First-principles data

[PBEsol] WIr2Al, (110) film, about 10 Å thick, with Ag for the outermost Al: average nearest-neighbor distance ⟨dNN⟩ = 2.597 Å, thickness between the outermost atoms = 9.030 Å, distance from a substituted site to the nearest host atom in the film = 2.801 Å
[r²SCAN] (001) As₂CaCo₄ surface [#136], d_slab = 9.0 Å: average nearest-neighbor distance ⟨dNN⟩ = 2.446 Å, height difference between the highest and lowest nuclei in the film = 7.914 Å, smallest interatomic separation = 2.337 Å
[r²SCAN] (100) Au₃Zr surface [#59], d_slab = 9.6 Å: average nearest-neighbor distance ⟨dNN⟩ = 2.824 Å, height difference between the highest and lowest nuclei in the film = 7.414 Å, smallest interatomic separation = 2.789 Å
[r2SCAN+rVV10] Bi₂PbS₄ [#166], 2D slab, 1-layer slab: average nearest-neighbor distance ⟨dNN⟩ = 2.820 Å, thickness between the outermost atoms = 10.09 Å, lattice constant a = 4.052 Å
[r²SCAN] NbWMo2 [Immm], (100) surface, 6.3 Å film: average nearest-neighbor distance ⟨dNN⟩ = 2.562 Å, height difference between the highest and lowest nuclei in the film = 4.858 Å, smallest interatomic separation = 2.453 Å
[r²SCAN] (001) BaPdSn surface [#198], d_slab = 10.6 Å: average nearest-neighbor distance ⟨dNN⟩ = 2.763 Å, height difference between the highest and lowest nuclei in the film = 8.993 Å, smallest interatomic separation = 2.581 Å
[HSE06+D3] Hf₂Se₆Sn [#12], 2D slab, 1-layer slab: average nearest-neighbor distance ⟨dNN⟩ = 2.644 Å, thickness between the outermost atoms = 3.301 Å, lattice constant a = 3.760 Å, unit-cell parameter b = 19.71 Å
[HSE06] (010) Cd₂MgS₃ surface [#71], d_slab = 10.7 Å: average nearest-neighbor distance ⟨dNN⟩ = 2.623 Å, height difference between the highest and lowest nuclei in the film = 8.210 Å, smallest interatomic separation = 2.504 Å
[r²SCAN] (110) Co₂CuHf₃ surface [#123], d_slab = 8.9 Å: average nearest-neighbor distance ⟨dNN⟩ = 2.583 Å, height difference between the highest and lowest nuclei in the film = 6.787 Å, smallest interatomic separation = 2.480 Å
[r²SCAN] (101̄0) AlGa₂Rh₄Y surface [#166], d_slab = 3.7 Å: average nearest-neighbor distance ⟨dNN⟩ = 2.492 Å, height difference between the highest and lowest nuclei in the film = 3.940 Å, smallest interatomic separation = 2.370 Å
[r²SCAN] CoNi3Cu4 [R3m], (11-20) surface, 6.2 Å film: average nearest-neighbor distance ⟨dNN⟩ = 2.398 Å, height difference between the highest and lowest nuclei in the film = 4.934 Å, smallest interatomic separation = 2.333 Å
[HSE06] (112̄0) rubidium nickel tribromide surface [#194], d_slab = 7.2 Å (remark: not the ground state): average nearest-neighbor distance ⟨dNN⟩ = 2.724 Å, height difference between the highest and lowest nuclei in the film = 6.839 Å, smallest interatomic separation = 2.500 Å
[PBEsol] Fe2Pt2Ni3 [C2/m], (100) surface, 4.1 Å film: average nearest-neighbor distance ⟨dNN⟩ = 2.437 Å, height difference between the highest and lowest nuclei in the film = 2.911 Å, smallest interatomic separation = 2.410 Å
[r²SCAN] (010) Al₂Cu surface [#11], d_slab = 7.0 Å: average nearest-neighbor distance ⟨dNN⟩ = 2.561 Å, height difference between the highest and lowest nuclei in the film = 5.617 Å, smallest interatomic separation = 2.498 Å
[r²SCAN] (001) C₃Ti₂W₂ surface [#12], d_slab = 15.4 Å: average nearest-neighbor distance ⟨dNN⟩ = 2.061 Å, height difference between the highest and lowest nuclei in the film = 13.79 Å, smallest interatomic separation = 1.936 Å
[PBEsol] CuO2Br [R-3m], (11-20) surface, 9.4 Å film: average nearest-neighbor distance ⟨dNN⟩ = 1.942 Å, height difference between the highest and lowest nuclei in the film = 7.970 Å, smallest interatomic separation = 1.857 Å
[r²SCAN] (100) ordered Ta₀.₅Nb₁.₅C surface [#31], d_slab = 9.2 Å: average nearest-neighbor distance ⟨dNN⟩ = 2.128 Å, height difference between the highest and lowest nuclei in the film = 7.723 Å, smallest interatomic separation = 2.051 Å
[HSE06] (001) orthorhombic CsIO₄ surface [#62], d_slab = 7.2 Å: average nearest-neighbor distance ⟨dNN⟩ = 1.983 Å, height difference between the highest and lowest nuclei in the film = 5.276 Å, smallest interatomic separation = 1.762 Å
[r²SCAN] (110) Au₆MgPd surface [#69], d_slab = 11.7 Å: average nearest-neighbor distance ⟨dNN⟩ = 2.839 Å, height difference between the highest and lowest nuclei in the film = 9.463 Å, smallest interatomic separation = 2.770 Å
[r²SCAN] (001) Al₅Fe surface [#51], d_slab = 20.8 Å: average nearest-neighbor distance ⟨dNN⟩ = 2.486 Å, height difference between the highest and lowest nuclei in the film = 20.03 Å, smallest interatomic separation = 2.415 Å
[r²SCAN] (110) CuRhTi surface [#107], d_slab = 4.4 Å: average nearest-neighbor distance ⟨dNN⟩ = 2.449 Å, height difference between the highest and lowest nuclei in the film = 2.228 Å, smallest interatomic separation = 2.395 Å
[r2SCAN+D3(BJ)] STeTi [#166], 2D slab, 2-layer: average nearest-neighbor distance ⟨dNN⟩ = 2.529 Å, thickness between the outermost atoms = 9.766 Å, average interlayer distance d = 6.907 Å
[HSE06] FeAsTe [P21/c], (010) surface, 12.1 Å film: average nearest-neighbor distance ⟨dNN⟩ = 2.383 Å, height difference between the highest and lowest nuclei in the film = 11.01 Å, smallest interatomic separation = 2.290 Å
[r²SCAN] (110) Mg₃Ni₄Sc surface [#123], d_slab = 8.7 Å: average nearest-neighbor distance ⟨dNN⟩ = 2.555 Å, height difference between the highest and lowest nuclei in the film = 6.997 Å, smallest interatomic separation = 2.479 Å
[HSE06] (001) Br₃CsZn surface [#12], d_slab = 11.6 Å: average nearest-neighbor distance ⟨dNN⟩ = 2.661 Å, height difference between the highest and lowest nuclei in the film = 8.779 Å, smallest interatomic separation = 2.362 Å
[r²SCAN] (101̄0) Ba₂IrNiZn₆ surface [#166], d_slab = 7.6 Å: average nearest-neighbor distance ⟨dNN⟩ = 2.527 Å, height difference between the highest and lowest nuclei in the film = 7.381 Å, smallest interatomic separation = 2.312 Å
[r²SCAN] (100) Co₄GaMn₃ surface [#139], d_slab = 7.9 Å: average nearest-neighbor distance ⟨dNN⟩ = 2.434 Å, height difference between the highest and lowest nuclei in the film = 6.242 Å, smallest interatomic separation = 2.404 Å
[r2SCAN+D3(BJ)] 1T-tantalum carbosulfide, 2D slab, 3-layer: average nearest-neighbor distance ⟨dNN⟩ = 2.328 Å, thickness between the outermost atoms = 22.75 Å, average interlayer distance d = 8.590 Å
[PBEsol] (010) ordered Hf₀.₅ZrTi₀.₅N surface [#38], d_slab = 11.4 Å: average nearest-neighbor distance ⟨dNN⟩ = 2.153 Å, height difference between the highest and lowest nuclei in the film = 10.43 Å, smallest interatomic separation = 2.078 Å
[PBEsol] (100) rutile iridium(IV) oxide surface, d_slab = 6.7 Å: average nearest-neighbor distance ⟨dNN⟩ = 1.951 Å, height difference between the highest and lowest nuclei in the film = 6.513 Å, smallest interatomic separation = 1.947 Å
[HSE06] (112̄0) F₆LiPdRb surface [#149], d_slab = 10.5 Å: average nearest-neighbor distance ⟨dNN⟩ = 1.952 Å, height difference between the highest and lowest nuclei in the film = 9.962 Å, smallest interatomic separation = 1.680 Å
[r²SCAN] (100) Al₂MgZn₂ surface [#139], d_slab = 5.8 Å: average nearest-neighbor distance ⟨dNN⟩ = 2.538 Å, height difference between the highest and lowest nuclei in the film = 3.809 Å, smallest interatomic separation = 2.377 Å